DFT results

r²SCAN run on amorphous InGaZnO₄ with a low mass density of 5.24 g cm⁻³, O atom (bonded to 2 In and 2 Zn; 3.13 Å from the defect) at interstitial H (charge -1; as H on metal; nearest metals In at 1.8 Å, In at 2.8 Å, Ga at 3.0 Å, Zn at 3.2 Å and In at 3.3 Å) (remark: not checked against measurements; a learned potential made the glass; usually not the lowest form at this charge; includes a lasting rearrangement of the glass; without the cell's charged background, about 0.2 eV higher per unit of positive charge; with the core hole its sign may differ) finished: initial-state ΔBE(O 1s) vs. the O mean in the defect-free film = -0.28 eV, defect-induced initial-state shift in the O 1s binding energy of the same atom = -0.13 eV
r2SCAN+rVV10 run on Mo(110) with its terrace covered by 8.0 F per nm², etch step *MoF4 + *F → MoF5(g) (the Mo is an adatom, and takes F from the terrace), 1.12 nm² supercell (remark: not checked against measurements) finished: reaction energy to the adsorbed product in its most stable configuration found = 0.51 eV
PBEsol run on CoAl [Pm3̄m], free-standing 1.8 nm thick (110) film, 9 monolayers (remark: this method missed its lab check on elements' work functions) finished: work function Φ = 4.95 eV
ωB97M-V//r2SCAN+rVV10 run on bare monoclinic HfO2(001), etch step (*F)3(*O)2(*OH)HfF → the surface without it + HfF4(g) (HfF4 leaving; once the site has reacted with 4 HF), 1.06 nm² cell (remark: not checked against measurements; it's only for a move to another site; the saddle may be that of another motion; the surface is metastable, as it has a lower form) finished: ΔE‡ = 1.93 eV, reverse reaction barrier with the products still adsorbed = 0.97 eV, highest overall barrier between any state and a later state, with the desorption step counted = 3.83 eV
HSE06-D3(BJ)//r2SCAN+rVV10 run on otherwise H-covered 4H-SiC(0001) with bilayer steps, reaction SiH2Cl* + H* → SiH2* + HCl(g) (elimination from an adsorbed fragment; the group's Cl leaves with the other site's H, and its Si atom bonds to that site) at two neighbouring atoms of a step's edge (C-SiH2Cl and C-H), 2.62 nm² cell (remark: not checked against measurements; a higher saddle may lie on the way; the reference surface relaxed to a lower form; the saddle covers only part of the step) finished: forward reaction barrier, Ea,fwd = 3.42 eV, reverse activation barrier measured from the adsorbed final state = 0.37 eV
transition-state theory on optB88-vdW//r2SCAN+rVV10 run on methylated amorphous SiO2 (a model of SiOCH), with 2.8 Si-CH3 and 1.4 OH per nm², reaction O-H* + AlHMe2 → O-AlHMe* + CH4 (AlHMe2 = hydridodimethylaluminium), 1.45 nm² cell, gas at 10 Pa (remark: r2SCAN+rVV10 missed its lab check on sticking probabilities; one patch of a glass that a learned potential made; the slab may have a lower form; with estimated vibrations) finished: lg(r_net / s⁻¹) per site, competing pathways excluded, T = 150 °C = 4.5, lg(r_net / s⁻¹) per site, competing pathways excluded, T = 250 °C = 4.4, lg(r_net / s⁻¹) per site, competing pathways excluded, T = 350 °C = 4.0, lg(r_net / s⁻¹) per site, competing pathways excluded, T = 450 °C = 3.5
HSE06 run on (Gd, Nb) co-doped monoclinic ZrO₂ (P21/c) with 6.25% Gd and 6.25% Nb on the cation sites, stress-free, Zr₂₈Gd₂Nb₂O₆₄ SQS supercell, one configuration finished: mean static relative permittivity at constant strain = 20.4, minimum principal static dielectric constant (clamped, constant strain) = 16.8, middle principal static relative permittivity at fixed strain = 21.3, maximum principal static dielectric constant, strain-clamped = 23.2
rev-vdW-DF2//PBE0-D3(BJ) run on the gas-phase reaction CH3NHCH2CH2N(CH3)CH3 → CH3N(CH3)CH2CH2NCH2 + H2 (remark: the same calculation in ωB97M-V missed its lab check on main-group barriers) finished: enthalpy barrier at 298 K for one step = 244.4 kJ mol⁻¹
ωB97M-V//ωB97X-D3(BJ) run on the gas-phase ion-pair formation e⁻ + SnMeBr2 → SnMeBr⁺ + Br⁻ + e⁻ (remark: not checked against measurements) finished: thermochemical threshold Eth(0 K) = 7.14 eV
PBEsol ΔSCF on HSE06 geometries run on Si₃N₄/Si(111), N atom (bonded to 2 Si at 1.65 to 1.67 Å with an angle of 120°; 0.0 Å from the defect's centre; 0.8 Å into the amorphous Si3N4 from the interface) at an N dangling bond (backed by two Si) (charge -1; 0.8 Å into the amorphous Si3N4 from the interface) in a stack (remark: atoms' shifts narrowly missed their lab check; one small model of the interface) finished: N 1s binding energy shift with respect to the same atom without the defect = -2.57 eV, contribution of initial-state effects to the nitrogen 1s XPS shift compared with the same atom without the defect = -1.91 eV, final-state contribution to the N 1s core-level shift relative to the same atom without the defect = -0.66 eV
r2SCAN + defect scattering theory run on CaSi [Cmcm], native Si interstitial (Siᵢ) (remark: not checked against measurements; less reliable, as a host atom has left its site; another form may be the real one) finished: direction-averaged residual resistivity per atomic percent in the dilute limit = 53.6 μΩ cm per at.%, Δρ0,a/c in the dilute limit = 41.4 μΩ cm per at.%, dilute-limit defect resistivity per at.% for current along b = 91.8 μΩ cm per at.%, dilute-limit defect resistivity per at.% for current along c = 27.5 μΩ cm per at.%
r2SCAN ΔSCF on r2SCAN+rVV10 geometries run on β-Si₃N₄(0001) termination carrying 6.0 NH₂ + 6.0 NH per nm², C atom (in C10H14IrO4; bonded to O and 2 C; one of 4 alike) of the adsorbed product of the step N-H* + Ir(acac)3 → N-Ir(acac)2* + Hacac, surface coverage 0.67 nm⁻² (remark: its lab check passed, but had no case like this; the product may have lower forms; less sure, as electrons probably drifted into a level that the hole pulls down) finished: C 1s binding energy (referenced to the vacuum level of the adsorbate-free surface, calibrated to one measured line) = 290.61 eV
ωB97M-V//ωB97X-D3(BJ) run on gas-phase dissociation GeMe(SiH3)⁺ → Ge(SiH3) + CH3⁺ (remark: not checked against measurements) finished: 0 K dissociation energy = 4.71 eV
r2SCAN on HSE06 geometries run on zinc-blende GaAs [F-43m], Cl on As's site, charge +1, spin 1/2, about C3v symmetry, nucleus: As with 4 Ga at 2.45 Å, 6.16 Å from the atom with the most spin, mean of 3 alike (remark: this charge is never the stable one; the isotropic part lacks core polarization; in a test radical the isotropic part was over 25% off the all-electron value) finished: isotropic hyperfine coupling to arsenic-75 = 86.3 MHz, ⁷⁵As dipolar hyperfine coupling A_dip (A∥ = A_iso + 2A_dip) = 6.47 MHz
LDA run on 5-ML MoS₂ with AbA/BcB/AbA/CaC/AbA interlayer registry, stacking sequence read from the bottom up, capital letters denote anions (remark: not checked against measurements; the LDA lacks long-range dispersion) finished: interlayer binding energy per interface = 12.59 meV Å⁻²
HSE06 run on alpha-GaN, B-Li pair (B_Ga–Li_Ga), lowest-energy structure taken separately for each charge (remark: not checked against measurements) finished: (-1/-2) charge transition level above the VBM at -1.5% hydrostatic volume change = 1.396 eV, (-1/-2) charge transition level above the VBM at +1.5% hydrostatic volume change = 1.434 eV, defect level E(-1/-2) − Ev, (001) biaxial strain of -2% = 1.324 eV, defect level E(-1/-2) − Ev, (001) biaxial strain of +2% = 1.367 eV, Fermi level above EV at which the stable charge state changes between -1 and -2, for the lowest-energy defect orientation at -1% strain under uniaxial stress along [100] = 1.365 eV, Fermi level above EV at which the stable charge state changes between -1 and -2, for the lowest-energy defect orientation at +1% strain under uniaxial stress along [100] = 1.396 eV
PBEsol at r2SCAN's lattice run on Si2N2O [Cmc21], interstitial H next to interstitial H, charge 0, Cs symmetry finished: bond length r(H–H) in the defect center = 0.756 Å
ωB97M-V//ωB97X-D3(BJ) run on the gas-phase dissociative ionization e⁻ + ZrH2 → ZrH⁺ + H + 2 e⁻ (remark: not checked against measurements) finished: thermochemical threshold Eth(0 K) = 9.47 eV
PBE0-D3(BJ) run on gaseous CuCp(CNMe), CNMe: methyl isocyanide finished: shortest Cu–C bond distance between the central atom and a ligand = 1.782 Å, longest Cu-C bond length, centre to ligand = 2.192 Å, intrinsic atomic orbital partial charge on the central copper = 0.85 e, net Bader charge on the Cu center = 0.55 e
PBEsol run on Al on the Hf site of an amorphous HfO₂ film stacked between Ru(0001) electrodes, 2.6 Å from the outermost atomic plane of the electrode at interface 1, coordinated by 5 O and 3 Ru, 10.5×10¹³ cm⁻² (remark: one site in one model; includes another atom's leaving its site; includes a wider rearrangement of the stack; not checked against measurements) finished: E_form at the electrode's EF, chemical potentials from fcc Al and hcp Hf = 1.45 eV
harmonic transition-state theory on RPBE//rev-vdW-DF2 run on SiF₃N(CH₃)₂(ads) → SiF₂N(CH₃)₂(ads) + F(ads) on Si-terminated CoSi₂(111) (remark: the saddle is mainly another motion than the bond's breaking; the reactant is unbound in this method, so this means little) finished: log₁₀ of the forward rate constant kf (s⁻¹) at 200 °C = 2.7, log₁₀ of the forward rate constant kf (s⁻¹) at 300 °C = 4.2, log₁₀ of the forward rate constant kf (s⁻¹) at 400 °C = 5.2
r2SCAN+rVV10 run on Sn substituting for S in free-standing monolayer 1T-HfS₂ (remark: the carrier is lower when delocalised; such values missed their lab check) finished: trap level Et − Ev (−/2−) = 2.23 eV, trap depth Ec − Et (−/2−) = -0.60 eV, absolute (-1/-2) transition level (vacuum level = 0) = -4.48 eV
r²SCAN run on In-Ga-Zn oxide (amorphous, 1:1:2 metal atomic ratio), Ga atom (bonded to 4 O; 2.23 Å from the defect) at an O vacancy (charge +2; the missing O was bonded to 2 Ga and 1 Zn; nearest metals Zn at 1.9 Å, Ga at 2.2 Å, Zn at 2.5 Å, Zn at 2.6 Å and Ga at 2.9 Å) (remark: not checked against measurements; a learned potential made the glass; includes a lasting rearrangement of the glass; without the cell's charged background, about 0.2 eV higher per unit of positive charge; with the core hole its sign may differ) finished: initial-state ΔBE(Ga 1s) vs. the Ga mean in the defect-free film = 0.53 eV, defect-induced initial-state shift in the Ga 1s binding energy of the same atom = 0.34 eV
r2SCAN+rVV10 run on bare W(110), bis(cyclopentadienyl)dimethylhafnium adsorbed on a full inhibitor layer of butanal (bound by butanal → C4H7O* + ½ H2; 4.0 per nm²), less one molecule per cell,, 1.48 nm² cell (remark: not checked against measurements) finished: molecular E_ads, negative for exothermic adsorption = -0.94 eV
vdW-DF2 run on Hf(OtBu)4 adsorbed on TiN(111), with a full layer of O in the places of the next N, and H on one O in three, adsorbed without dissociation, 0.62/nm² (remark: not checked against measurements; an idealized termination; at best metastable, as a reacted form is lower in r2SCAN+rVV10) finished: adsorption energy (negative if bound) = -0.96 eV
ωB97M-V//ωB97X-D3(BJ) run on gas-phase electron-impact dissociative ionization Ru(CO)(NH₃) + e⁻ → CO⁺ + Ru(NH₃) + 2e⁻ (remark: not checked against measurements; a ground state's spin is unsure) finished: thermochemical threshold Eth(0 K) = 16.88 eV
scalar-relativistic Hartree-Fock run on an isolated pair of neutral C and Rb atoms, lowest electronic state found, classical scattering by the repulsive part of the potential, by centre-of-mass energy (remark: not checked against measurements) finished: transport cross section at 100 eV = 2.64 Å², transport cross section at 300 eV = 1.47 Å², transport cross section at 1000 eV = 0.648 Å², transport cross section at 3000 eV = 0.275 Å²
ωB97X-D3(BJ) run on gaseous nPr, name: propyl radical finished: least positive CH₂ fragment charge (Hirshfeld) = -0.01 e, highest Hirshfeld charge on any CH₂ group = 0.00 e, Hirshfeld charge of the CH₃ group = 0.01 e, lowest Hirshfeld group spin population ρs(CH₂) = 0.14, highest spin population of a single CH₂ unit from Hirshfeld analysis = 0.85, Hirshfeld group spin population ρ_spin(CH₃) = 0.02
r2SCAN + Boltzmann transport with a constant mean free path run on BaRh₂P₂ [I4/mmm], structure optimized with r2SCAN (remark: this method missed its lab check; a component's sign depends on the scattering that is assumed) finished: low-field Hall coefficient R0 for H ∥ a at T = 295 K = -1.39 ×10⁻¹⁰ m³/C, 295 K low-field ordinary Hall coefficient (B along c, electrons negative, holes positive) = -0.842 ×10⁻¹⁰ m³/C, direction-averaged ordinary low-field Hall coefficient RH at 295 K (negative for electrons) = -1.21 ×10⁻¹⁰ m³/C
rev-vdW-DF2 run on Cu monomer on bare MgO(100), unreacted with the surface (remark: the same calculation in r2SCAN+rVV10 missed its lab check) finished: adatom binding energy Eb, free-atom reference (positive = bound) = 1.05 eV
r²SCAN run on Ti solute atom at the Σ3 (111) symmetric tilt grain boundary about [11̄0] in fcc Al, area per solute atom of 0.83 nm² (remark: not checked against measurements; may depend on the cell's size) finished: segregation energy to the free surface, referenced to a substitutional solute in bulk Al, most favourable site on either fracture surface (negative favours segregation) = 0.10 eV
r2SCAN+rVV10//rev-vdW-DF2 run on C₂H₂* → CHC* + H* on Rh(111) (remark: not checked against measurements; the slab's lower magnetic state isn't used) finished: surface reaction energy ΔE, each adsorbate in its own cell = 0.17 eV